Calculated properties

[r2SCAN+U] Mn(VO)2(PO4)2·4H2O (space group I4/m): mean spins with what they induce (Mn) = 5 μB, mean spins with what they induce (V) = 1 μB